Within HSE12s, the (001) surface plane of CoCu8 (I4/mmm, tetragonal) (t_film = 7.1 Å) is found to have a workfunction of 4.28 eV.